rhombohedral Ir₂Mo₃O₁₂ [R-3c, #167] | r2SCAN+U | volume: 17.4 Å³ per atom
hexagonal BeWO₄ [P6₄22, #181] | HSE | volume: 16.1 Å³ per atom
orthorhombic ordered RhCd₀.₁₂₅Zn₀.₈₇₅Sb [Immm, #71] | r2SCAN+rVV10 | volume: 18.6 Å³ per atom
NbVCo2Si2 [P-4m2] | r²SCAN | volume: 13.8 Å³ per atom